α-GaN, defect pair of Ge on the Ga site and F on the N site, total magnetic moment 0 μB for q = +3 and 1 μB for q = +2 | r2SCAN (remark: one charge is never the lowest (negative U); the pair isn't bound at some charges; one vibration describes it poorly; such barriers missed their lab check, and real ones can be far lower) | classical capture barrier from the configuration-coordinate curves (hole capture at charge +2): 0.05 eV
low quartz (SiO2), defect pair of C on the O site and As on the Si site, total magnetic moment 1 μB for q = 0 and 0 μB for q = -1 | DD-r2SCAN (remark: it has rearranged away from the named sites; such barriers missed their lab check, and real ones can be far lower) | classical capture barrier from the configuration-coordinate curves (electron capture at charge 0): 0.95 eV | Marcus capture barrier (electron capture at charge 0): 0.93 eV
β-Si3N4, defect pair of the H interstitial and antisite Si on the N sublattice, N site with Si coordination number 3 and average bond distance 1.74 Å, supercell moment 1 μB for charge -1, 0 μB for charge -2, metastable atomic arrangement for charge -2 | HISS (remark: one charge is never the lowest (negative U); the pair isn't bound at some charges; such barriers missed their lab check, and real ones can be far lower) | classical capture barrier from the configuration-coordinate curves (electron capture at charge -1): 0.03 eV | Marcus capture barrier (electron capture at charge -1): 0.02 eV
A-type La2O3, C on the O site, total magnetization (μB): 1 for q = +3, 2 for q = +2, metastable minimum for q = +2 | DD-r2SCAN (remark: one charge is never the lowest (negative U); from an extrapolated curve; such barriers missed their lab check, and real ones can be far lower) | classical capture barrier from the configuration-coordinate curves (electron capture at charge +3): 0.04 eV